Calculated properties

r²SCAN run on MgLuYAl (space group F-43m) finished: elastic modulus C44 = 68.22 GPa, polycrystalline Poisson's ratio ν (Hill average) = 0.226, aggregate compressional wave velocity V_P = 4.561 km s⁻¹, polycrystalline shear wave velocity = 2.713 km s⁻¹, Debye temperature from elastic wave velocities = 310.2 K
MACE-MPA-0+D3(BJ) (machine-learned potential) run on GdAgTe2 (space group P-421m) finished: elastic modulus C44 = 26.74 GPa, ω_max(Γ) of the simulation cell = 156.2 cm^-1, polycrystalline Poisson's ratio ν (Hill average) = 0.266, aggregate compressional wave velocity V_P = 3.135 km s⁻¹, polycrystalline shear wave velocity = 1.771 km s⁻¹, Debye temperature from elastic wave velocities = 191.8 K